Calculated properties

rev-vdW-DF2 run on CH3OH* on Rh(211) finished: minimum adsorbate–surface O–Rh distance = 2.23 Å, max. C-H bond length (adsorbate) = 1.10 Å, d(C–O) in the adsorbate = 1.45 Å, d(O–H) in the adsorbate = 0.99 Å